Simulation summary

With DFT (PBEsol), we obtain for Pt3SSe3Te2 (010) (Cm) (5.8 Å thick film) a theoretical E_gap of 0.00 eV. Calculations on the (001) face of Mg-Rh-Ga compound Mg5Rh4Ga2 (P-1) (14.9 Å thick film) with HISS yield a theoretical E_gap of 0.00 eV. Calculations on the Sc-Pt-Pd-Ga compound Sc2PtPdGa4 (Amm2) with HSE06 hybrid DFT yield a theoretical E_gap of 0.00 eV. Calculations on Hg2Zn3S5 (Imm2) with HSE06 hybrid DFT yield a theoretical E_gap of 1.62 eV. Calculations on MgAlSbTe (Cm) with DD-RSH-CAM yield a theoretical E_gap of 2.14 eV. Calculations on Pb4MgSeS4 (I4/m) with DFT (PBEsol) yield a theoretical E_gap of 0.90 eV. Calculations on BaHAt (100) (P4/nmm) (7.1 Å thick film) with HSE06 hybrid DFT yield a theoretical E_gap of 3.70 eV. Calculations on InSbGeTe4 (R3m) with DFT-LDA yield a theoretical E_gap of 0.00 eV.